First-principles data

Crystal, System, Functional, Remark, Result
"Si(100)-(2×1), with one NH2 and one H on each dimer, and every NH2 on the same side of the row", "band of the scissor of NH2 bonded to Si (2 modes per cell) at the reacting site after the step N-H* + SiMe3(NMe2) → N-SiMe3* + HNMe2, 1.2 nm² cell", DFT (PBEsol), "not checked against measurements; the product may have lower forms; rough, from few k-points", sum of the two in-plane components of the infrared intensity per cell 19 km/mol
α-cristobalite SiO2(101) surface with 4.9 single silanol groups per nm², "band of the bend of OH bonded to Si (mixed with the motion of the slab's own bonds; Si-O stretch of OH bonded to Si; the higher in wavenumber of 2 such; 3 modes per cell) at the reacting site before the step O-H* + HfCl4 → O-HfCl3* + HCl, lateral cell size 1.6 nm²", rev-vdW-DF2, not checked against measurements, infrared band strength per cell for out-of-plane polarisation 26 km/mol
"NH2/NH-terminated β-Si3N4(0001) (6.0 NH2 nm⁻², 6.0 NH nm⁻²)", "band of the Hf-N stretch of N bonded to two C and Hf (mixed with the torsion of CH3 bonded to N; one mode per cell) at the reacting site after the step N-H* + HfCp(NMe2)3 → N-Hf(C5H5)(NMe2)2* + HNMe2, lateral cell size 1.5 nm²", DFT (PBEsol), "not checked against measurements; the product may have lower forms; less sure, as it couples to atoms that were held; rough, from few k-points", sum of the two in-plane components of the infrared intensity per cell 7.6 km/mol
bare monoclinic HfO2 (-111) slab, "band of the skeletal bend at Hf bonded to three Cl and two O (mixed with the antisymmetric Hf-O stretch of O bonded to four Hf; antisymmetric Hf-O stretch of O bonded to three Hf; the lower in wavenumber of 2 such; one mode per cell) at the reacting site after the step HfCl4 → HfCl3* + Cl*, lateral cell size 1.3 nm²", DFT (PBEsol), "not checked against measurements; the product may have lower forms; less sure, as it couples to atoms that were held", infrared band strength per cell for out-of-plane polarisation 0.6 km/mol
"amorphous Si2N2O surface terminated with 1.7 NH2, 3.4 OH and 3.4 NH groups per nm²", "band of the N-H stretch of NH bonded to two Si (2 modes per cell), lateral cell size 1.2 nm²", rev-vdW-DF2, "not checked against measurements; one small patch, and a learned potential made the glass", infrared band strength per cell for out-of-plane polarisation 32 km/mol
(10-10) face of AlN whose topmost Al atoms each carry one NH2 and whose topmost N atoms each carry one H, "band of the symmetric C-H stretch of CH3 bonded to Si (3 modes per cell) at the reacting site after the step N-H* + SiMe3(NMe2) → N-SiMe3* + HNMe2, lateral cell size 0.9 nm²", rev-vdW-DF2, not checked against measurements; the product may have lower forms, infrared band strength per cell for out-of-plane polarisation 4.3 km/mol
"hydroxylated α-Al2O3(0001), with 15.3 bridging OH per nm²", "band of the O-H stretch of hydrogen-bonded OH bonded to two Al (mixed with the O-H stretch of weakly hydrogen-bonded OH bonded to two Al; the highest in wavenumber of 3 such; one mode per cell) at the reacting site after the step O-H* + SiMe3Cl → O-SiMe3* + HCl, 1.4 nm² cell", HSE06-D3(BJ), not checked against measurements; the product may have lower forms, infrared band strength per cell for out-of-plane polarisation 110 km/mol
H/Ge(100)-(2×1) at 1 ML coverage (one H on each dimerized Ge), "band of the symmetric N-C stretch of CH3 bonded to N (mixed with the rock of CH3 bonded to N; one mode per cell) at the reacting site after the step Ge-H* + SiMe3(NMe2) → Ge-NMe2* + SiHMe3, lateral cell size 1.3 nm²", rev-vdW-DF2, not checked against measurements; the product may have lower forms, infrared band strength per cell for out-of-plane polarisation 18 km/mol